Calculated properties

Formula, Space group, Case, Theory, E_vac − E_CBM [eV]
LiLa4CuO8(131) surface, Cmmm, "terminated by half a plane of O over 2 La, from the bulk band edges", HSE06, 3.95